Computed values

[SevenNet-0 (machine-learned potential)] CoCl2, nanosheet, +4% uniaxial strain along a shortest lattice vector: total energy per atom referenced to zero strain = 6.243 meV/atom, σ2D (uniaxial, tensile positive) = 1.371 N/m
[PET-OMAD-S (machine-learned potential)] LiOsO3 in #167, -0.75% biaxial strain in the (0001) plane: total energy per atom referenced to zero strain = 0.954 meV/atom, mean in-plane stress (negative in compression) = -2.119 GPa
[PET-OMat-S (machine-learned potential)] ordered PbS0.4Se0.6 in #166, +1.5% uniaxial strain along [11-20], other dimensions held: total energy per atom referenced to zero strain = 1.513 meV/atom, uniaxial stress (tension positive) = 1.114 GPa
[MACE-MPA-0 (machine-learned potential)] Pb2HfTiO6 in P4mm, -1.5% biaxial strain in the (100) plane: total energy per atom referenced to zero strain = 4.164 meV/atom, mean in-plane stress (negative in compression) = -3.281 GPa
[LDA] stannite-type Cu2ZnSnSe4, +0.8% biaxial strain in the (001) plane: total energy per atom referenced to zero strain = 0.618 meV/atom, mean in-plane stress (negative in compression) = 0.599 GPa
[PET-OMat-S (machine-learned potential)] TaNb2N3 in P21/m, -1% uniaxial strain along [001]: total energy per atom referenced to zero strain = 0.709 meV/atom, uniaxial stress (tension positive) = -2.138 GPa
[CHGNet 0.3.0 (machine-learned potential)] InGa2N3 in #119, +1% biaxial strain in the (001) plane: total energy per atom referenced to zero strain = 0.767 meV/atom, mean in-plane stress (negative in compression) = 0.917 GPa
[PET-OMAD-S (machine-learned potential)] alpha-Ga2O3 in #167, -2% uniaxial strain along [0001]: total energy per atom referenced to zero strain = 3.156 meV/atom, uniaxial stress (tension positive) = -5.268 GPa
[PET-OMat-S (machine-learned potential)] Ca2Cr2O5 in Pbam, -1% biaxial strain in the (001) plane (remark: not the ground state): total energy per atom referenced to zero strain = 1.255 meV/atom, mean in-plane stress (negative in compression) = -1.691 GPa
[rigid-ion Morse (force field)] MgZnAl4O8 in #216, -2% uniaxial strain along [001]: total energy per atom referenced to zero strain = 1.478 meV/atom, uniaxial stress (tension positive) = -2.459 GPa
[SevenNet-0 (machine-learned potential)] ordered ZnS0.5Se0.5 in #156, +2% uniaxial strain along [11-20], other dimensions held: total energy per atom referenced to zero strain = 2.624 meV/atom, uniaxial stress (tension positive) = 1.892 GPa
[LDA] NbSeTe in #156, -3.6% biaxial strain in the (0001) plane (remark: doubtful: it includes the strain energy of another functional's geometry): total energy per atom referenced to zero strain = 22.97 meV/atom
[SevenNet-0 (machine-learned potential)] RbNaH2O2 in #6, -1% uniaxial strain along [001]: total energy per atom referenced to zero strain = 0.152 meV/atom, uniaxial stress (tension positive) = -0.286 GPa
[PBE] rock-salt TaC, +0.75% uniaxial strain along [111] (remark: doubtful: it includes the strain energy of another functional's geometry): total energy per atom referenced to zero strain = -0.692 meV/atom
[PET-OMat-S (machine-learned potential)] Ag3AuCu2Sn2 in #38, -2.25% biaxial strain in the (001) plane, other dimensions held: total energy per atom referenced to zero strain = 10.59 meV/atom, mean in-plane stress (negative in compression) = -4.444 GPa
[PBE] ordered Hf0.25Ti0.75O2 in #10, +2.4% biaxial strain in the (001) plane: total energy per atom referenced to zero strain = 12.17 meV/atom, mean in-plane stress (negative in compression) = 7.370 GPa
[LDA] K5AgS3 in #189, +3% biaxial strain in the (0001) plane: total energy per atom referenced to zero strain = 11.37 meV/atom, mean in-plane stress (negative in compression) = 1.873 GPa
[PET-OMAD-S (machine-learned potential)] 8H-ZnS in P63mc, -1.6% biaxial strain in the (0001) plane: total energy per atom referenced to zero strain = 4.910 meV/atom, mean in-plane stress (negative in compression) = -2.607 GPa
[PBE] Cs4PbCl6 in #167, -2.4% biaxial strain in the (11-20) plane: total energy per atom referenced to zero strain = 3.960 meV/atom, mean in-plane stress (negative in compression) = -0.591 GPa
[GFN1-xTB (tight binding)] Pb2SiSe4 in #14, +2% uniaxial strain along [001]: total energy per atom referenced to zero strain = 1.035 meV/atom, uniaxial stress (tension positive) = 0.657 GPa
[MACE-MPA-0 (machine-learned potential)] NiAs-type MoN in #194, +3% shear strain between [0001] and [11-20]: total energy per atom referenced to zero strain = 5.466 meV/atom, shear stress = 5.844 GPa
[PBE] TiWO4 in Cmmm, +2.4% biaxial strain in the (001) plane, other dimensions held (remark: doubtful): total energy per atom referenced to zero strain = 20.08 meV/atom
[PET-MAD-S 1.6 (machine-learned potential)] MoGeSi in #107, +3% biaxial strain in the (001) plane: total energy per atom referenced to zero strain = 34.12 meV/atom, mean in-plane stress (negative in compression) = 12.35 GPa
[r²SCAN+rVV10] ordered CdSe0.5Te0.5 in #160, +1% biaxial strain in the (0001) plane: total energy per atom referenced to zero strain = 1.498 meV/atom, mean in-plane stress (negative in compression) = 0.761 GPa